Calculated properties

* L12 Fe3Ga [No. 221], uniaxial strain ∥ [111]: +0.75%: PBEsol+SOC density of states within about 0.2 eV of the Fermi energy 0.561 states/eV per atom, highest spin moment of any atom 2.312 Bohr magnetons, maximum magnitude of the site-projected orbital moment 0.059 Bohr magnetons [observed: unstrained Fe3Ga (Fm-3m): ordered moment 1.5 μB (for Fe, 298 K, site A)]
* Co3Pt4Cu [P4/mmm]: r2SCAN+rVV10 density of states within about 0.2 eV of the Fermi energy 0.677 states/eV per atom, spin polarization near the Fermi level -54.48 %, highest spin moment of any atom 2.185 Bohr magnetons
* Hf6CoS2 [P-62m]: LDA density of states within about 0.2 eV of the Fermi energy 0.527 states/eV per atom
* tetragonal HfCuIr2Co2Al2 [No. 115], -3% isotropic strain within the (001) plane: vdW-DF3-opt2 density of states within about 0.2 eV of the Fermi energy 0.477 states/eV per atom
* rhombohedral GdPtAl4Ge2 [No. 166]: HSE06 density of states within about 0.2 eV of the Fermi energy 0.161 states/eV per atom, spin polarization near the Fermi level 16.37 %, highest spin moment of any atom 7.117 Bohr magnetons
* A15 V3Au [No. 223], +0.75% isotropic strain within the (111) plane: r²SCAN density of states within about 0.2 eV of the Fermi energy 1.596 states/eV per atom, E(ε) − E(0) 1.158 meV per atom, mean biaxial stress (tension positive) 1.883 GPa
* tetragonal Mg4Sc5Ni [No. 123]: r2SCAN+rVV10 density of states within about 0.2 eV of the Fermi energy 0.836 states/eV per atom
* tetrataenite (NiFe), [001]–[100] shear strain: +2.25%: LDA density of states within about 0.2 eV of the Fermi energy 0.695 states/eV per atom, ⟨vF⟩ 4.200 10⁵ m/s, spin polarization near the Fermi level -11.92 %, highest spin moment of any atom 2.419 Bohr magnetons, E(ε) − E(0) 2.586 meV per atom, shear stress τ 3.573 GPa [observed: unstrained Fe0.5Ni0.5 (alloy, Fm-3m): ordered moment 2.6 μB (for Fe, neutron diffraction and magnetometry)]
* rhombohedral Mg4RhPd2Ag [No. 166], -1.5% isotropic strain within the (11-20) plane: LDA density of states within about 0.2 eV of the Fermi energy 0.408 states/eV per atom
* CuZnSi2O6 [P3m1]: PBEsol density of states within about 0.2 eV of the Fermi energy 0.166 states/eV per atom, spin polarization near the Fermi level -91.31 %, highest spin moment of any atom 0.620 Bohr magnetons
* monoclinic Cu2HgPbSe2Te2 [No. 5]: MS-PBEl density of states within about 0.2 eV of the Fermi energy 0.255 states/eV per atom
* tetragonal Au4Cu4Ge [No. 139]: HSE06 density of states within about 0.2 eV of the Fermi energy 0.237 states/eV per atom
* tetragonal TaNbTe [No. 99]: LDA density of states within about 0.2 eV of the Fermi energy 0.764 states/eV per atom
* CrB-type scandium monosilicide: HSE12s density of states within about 0.2 eV of the Fermi energy 0.406 states/eV per atom, ⟨vF⟩ 5.747 10⁵ m/s
* Nb5C4N [R-3m], at 10 GPa: r²SCAN density of states within about 0.2 eV of the Fermi energy 0.358 states/eV per atom
* monoclinic WSnSe4 [No. 8]: r2SCAN+rVV10 density of states within about 0.2 eV of the Fermi energy 0.355 states/eV per atom
* rhombohedral SrZrPI [No. 160]: HSE06 (remark: doubtful: the average over energy may be far from the value at the Fermi level itself, and can even change the other way) density of states within about 0.2 eV of the Fermi energy 0.186 states/eV per atom
* tetragonal WFe2Ni5 [No. 139]: PBEsol+SOC density of states within about 0.2 eV of the Fermi energy 0.927 states/eV per atom, highest spin moment of any atom 2.140 Bohr magnetons, maximum magnitude of the site-projected orbital moment 0.074 Bohr magnetons
* La3Ru2NiSn3 [P-62m]: PBEsol density of states within about 0.2 eV of the Fermi energy 0.638 states/eV per atom
* monoclinic TiSnSSe3 [No. 8]: rev-vdW-DF2 density of states within about 0.2 eV of the Fermi energy 0.276 states/eV per atom
* CoAgInBi [Pmn21], -0.75% uniaxial strain along [100]: LDA density of states within about 0.2 eV of the Fermi energy 0.565 states/eV per atom, E(ε) − E(0) 0.210 meV per atom, uniaxial stress (tension positive) -0.384 GPa
* hexagonal Mg3Zn4Si2 [No. 189]: PBEsol density of states within about 0.2 eV of the Fermi energy 0.354 states/eV per atom
* orthorhombic ordered Sc3Te0.5Se0.5 [No. 38], +1% isotropic strain within the (001) plane: HSE06 (remark: doubtful: the average over energy may be far from the value at the Fermi level itself, and can even change the other way) density of states within about 0.2 eV of the Fermi energy 0.811 states/eV per atom
* β-Nb2C [P-31m]: revTPSS density of states within about 0.2 eV of the Fermi energy 0.433 states/eV per atom
* MnCoAl [I4mm], on the lattice of MnCoGa: WC density of states within about 0.2 eV of the Fermi energy 0.956 states/eV per atom, ⟨vF⟩ 2.138 10⁵ m/s, spin polarization near the Fermi level -41.95 %, highest spin moment of any atom 2.509 Bohr magnetons
* B2 TiPt [No. 221]: PBEsol+SOC density of states within about 0.2 eV of the Fermi energy 1.382 states/eV per atom
* hexagonal Zr3Zn4Si2 [No. 189]: HSE06 density of states within about 0.2 eV of the Fermi energy 0.512 states/eV per atom, Hill shear modulus 46.32 GPa, E_VRH 123.4 GPa, c11 147.8 GPa, c12 97.63 GPa, c13 111.7 GPa
* Ru3Ge [P63/mmc]: r²SCAN density of states within about 0.2 eV of the Fermi energy 1.438 states/eV per atom
* cubic TaRu2In [No. 225], [110]–[001] shear strain: +6.75%: LDA (remark: doubtful: the average over energy may be far from the value at the Fermi level itself, and can even change the other way) density of states within about 0.2 eV of the Fermi energy 0.116 states/eV per atom
* cubic NbRh2 [No. 227], constrained to the NbCo2 lattice: rSCAN density of states within about 0.2 eV of the Fermi energy 1.090 states/eV per atom
* rhombohedral LaInH6 [No. 166]: PBEsol density of states within about 0.2 eV of the Fermi energy 0.158 states/eV per atom
* tetragonal Ru2PtAl3 [No. 123], under 5 GPa pressure: HSE06 density of states within about 0.2 eV of the Fermi energy 0.195 states/eV per atom